formula & space group & system & functional & result \\
\hline
Au₄AgIn & C2/m & -0.8% [001] uniaxial strain & LDA & density of states within about 0.2 eV of the Fermi level 0.290 states/eV per atom; energy relative to the unstrained cell 0.129 meV/atom; uniaxial stress, positive in tension -0.590 GPa \\
Hf₂PdIr & Fm3̄m & in the unit cell of Hf₂MnIr & WC & density of states within about 0.2 eV of the Fermi level 0.720 states/eV per atom \\